Calculated properties

1. MgTa2O6 (P42/mnm), Pt substituting for Mg, 1 in 4: DFT (PBEsol) substitution energy E_sub 6.97 eV
2. K2Al2O3F2 (C2/m), P_O center (4-fold site), sublattice concentration 1/12: MACE-MPA-0+D3(BJ) (machine-learned potential) substitution energy E_sub 6.53 eV
3. BaPt4In6 (P-6m2), Ga_In center (12-fold site), sublattice concentration 1/18: r2SCAN meta-GGA substitution energy E_sub 0.11 eV
4. CdZnS2 (Cm), Ga_Cd center (site 1 of 2), sublattice concentration 1/8: MACE-MPA-0 (machine-learned potential) substitution energy E_sub 0.25 eV
5. NbMoGe4 (C2/m), Re_Mo center, sublattice concentration 1/6: PET-OMat-S (machine-learned potential) substitution energy E_sub 0.47 eV
6. α-elemental tin (Fd-3m), Ir_Sn center, sublattice concentration 1/32: r2SCAN meta-GGA substitution energy E_sub 1.38 eV
7. AgBO2 (I-42d), H substituting for O, 1 in 16: r²SCAN+D3(BJ) substitution energy E_sub 4.15 eV
8. Fe2NiP (P1), Mo_Fe center (next to 7 Fe, 3 Ni and 4 P), sublattice concentration 1/16: SevenNet-0 (machine-learned potential) substitution energy E_sub 0.12 eV
9. PtSTe (Pm), Bi substituting for Te (site 1 of 4), 1 in 8: rVV10 substitution energy E_sub 0.06 eV
10. tantalum disilicide (P3112), Rh_Si center, sublattice concentration 1/18: SevenNet-l3i5 (machine-learned potential) substitution energy E_sub 0.34 eV
11. Sc5SiS5 (C2/m), Lu_Sc center (site 1 of 3), sublattice concentration 1/20: r2SCAN meta-GGA substitution energy E_sub -0.09 eV
12. TaIrNiZn (I-4m2), Pt substituting for Ir, 1 in 8: HSE06 hybrid DFT substitution energy E_sub 0.40 eV
13. NbTi5Si6 (Immm), Ge_Si center (site 1 of 3), sublattice concentration 1/12: PET-OMat-S (machine-learned potential) substitution energy E_sub 0.20 eV
14. Ti6PtSn2 (P-62m), Pb substituting for Sn, 1 in 6: PET-OMAD-S (machine-learned potential) substitution energy E_sub 0.87 eV
15. Sr2Pd4In3Ga (P-4m2), Ca_Sr center, sublattice concentration 1/8: DFT (PBEsol) substitution energy E_sub 0.16 eV
16. zinc telluride, C_Zn center, sublattice concentration 1/16: DFT (PBEsol) substitution energy E_sub 5.37 eV
17. Hf4RhAu (P4/mmm), Ti_Hf center (13-fold site), sublattice concentration 1/16: r2SCAN meta-GGA substitution energy E_sub 0.20 eV
18. Ba2CoReO6 (Fm-3m), Cd_Co center, sublattice concentration 1/4: DFT (PBEsol) (remark: not the ground state; doubtful) substitution energy E_sub 0.18 eV
19. Li3HTeO4 (P21/m), Pb_Li center (site 1 of 2), sublattice concentration 1/12: rVV10 substitution energy E_sub 4.36 eV
20. beta-B3Si, Se_Si center (site 1 of 2), sublattice concentration 1/16: r²SCAN+D3(BJ) substitution energy E_sub 0.41 eV
21. Zr6C2N (P-31m), Nb_Zr center, sublattice concentration 1/18: r2SCAN meta-GGA (remark: doubtful: the cells may differ in a second way, such as a distortion that only some of them made, so their differences needn't come from the stated change) substitution energy E_sub 0.47 eV
22. Ag4Cu3Al (P3m1), Ga_Al center, sublattice concentration 1/4: MACE-MPA-0 (machine-learned potential) substitution energy E_sub 0.08 eV
23. Mg3YPd4 (P4/mmm), Lu_Y center, sublattice concentration 1/4: LAK (remark: doubtful: it includes the strain energy of another functional's geometry) substitution energy E_sub -0.20 eV
24. IrNi (R-3m), Cu_Ni center, sublattice concentration 1/16: DFT-LDA (remark: doubtful: it includes the strain energy of another functional's geometry) substitution energy E_sub 0.22 eV
25. B2 PdIn, Pt_In center, sublattice concentration 1/16: HSE06 hybrid DFT (remark: doubtful) substitution energy E_sub 0.63 eV
26. K2HgSiTe4 (I-42m), Au substituting for Hg, 1 in 4: MACE-MPA-0 (machine-learned potential) substitution energy E_sub 0.46 eV
27. Sc4SiS3 (I4/mmm), Te_S center (site 1 of 2), sublattice concentration 1/12: PET-OMAD-S (machine-learned potential) substitution energy E_sub 2.16 eV
28. hafnium trisulphide (P21/m), Al_Hf center, sublattice concentration 1/8: r²SCAN+D3(BJ) substitution energy E_sub 4.00 eV
29. Sc5SiS4 (I4/m), Ga substituting for Si, 1 in 4: r²SCAN+rVV10 substitution energy E_sub 0.50 eV
30. Ga4Al4P7As (Cm), Si substituting for P (site 6 of 7), 1 in 21: DFT (PBEsol) substitution energy E_sub 2.37 eV
31. Sr2ZnTe2F2 (P-4m2), Co_Zn center, sublattice concentration 1/4: r²SCAN+rVV10 substitution energy E_sub 1.19 eV
32. Ta2TiSiC4 (P3m1), Bi_Ta center (site 1 of 2), sublattice concentration 1/8: PET-OMAD-S (machine-learned potential) substitution energy E_sub 4.52 eV